Simulation summary

| crystal | case | method | remark | result |
|---|---|---|---|---|
| hydroxylated (111) surface of bixbyite-type Y₂O₃ with a bridging OH coverage of 3.1 nm⁻² | S atom (in CH3O3S; bonded to 3 O and C) of the adsorbed product of the step OH* + MeSO3H → O3SMe* + H2O, coverage 0.52 per nm² | r2SCAN ΔSCF on r2SCAN+rVV10 geometries | not checked against measurements; the product may have lower forms | S 2p3/2 CLS (ref.: S bonded to 3 O and C in MeSO3H gas) -1.66 eV; initial-state part of the S 2p3/2 shift (relative to S bonded to 3 O and C in gaseous MeSO3H) -0.36 eV; final-state (screening) part of the S 2p3/2 shift (relative to S bonded to 3 O and C in gaseous MeSO3H) -1.30 eV |
| clean 4H-SiC (11-20) | S atom (bonded to H and C, and to Si of the surface) of intact adsorbed EtSH, coverage 0.93 per nm² | HSE06 ΔSCF on r2SCAN+rVV10 geometries | not checked against measurements; at best metastable, as a reacted form is lower | ΔBE(S 2p3/2) vs. S bonded to H and C in EtSH(g) 0.62 eV |
| (101)-oriented α-cristobalite SiO₂ with a single-silanol surface concentration of 4.9 × 10¹⁴ cm⁻² | S atom (in Cl3HSW; bonded to H and W) of the adsorbed product of the step O-WCl4* + H2S → O-WCl3(SH)* + HCl (earlier: WCl5 binds at O-H and loses Cl as HCl), coverage 0.61 per nm² | r2SCAN ΔSCF on r2SCAN+rVV10 geometries | not checked against measurements; the product may have lower forms | EB(S 2p3/2) − EB(S 2p3/2 of S bonded to 2 H in gas-phase H₂S) -1.07 eV; initial-state contribution to the S 2p3/2 core-level shift relative to S bonded to 2 H in gas-phase H₂S 1.07 eV; S 2p3/2 core-level shift minus its initial-state part, relative to S bonded to 2 H in gas-phase H₂S -2.14 eV |
| a-HfO₂ (6.7 OH/nm²) | S atom (bonded to 4 F) of intact adsorbed SF4, coverage 0.84 per nm² | r2SCAN ΔSCF on r2SCAN+rVV10 geometries | not checked against measurements; one small patch, and a learned potential made the glass; less sure, as electrons probably drifted into a level that the hole pulls down | EB(S 2p3/2) − EB(S 2p3/2 of S bonded to 4 F in gas-phase SF₄) -2.43 eV; S 2p3/2 core-level shift minus its initial-state part, relative to S bonded to 4 F in gas-phase SF₄ -2.42 eV |